Crystal; Symmetry; Functional; Result
NiCo2PtGe4; Pm, No. 6; r²SCAN; "average distance d_avg from Ni to the 10 nearest atoms 2.572 Å; average distance d_avg from Co to the 10 nearest atoms 2.599 Å"
Pt3NiSi4; Pm, No. 6; r²SCAN; "average distance d_avg from Ni to the 10 nearest atoms 2.581 Å; average distance d_avg from Pt to the 10 nearest atoms 2.647 Å"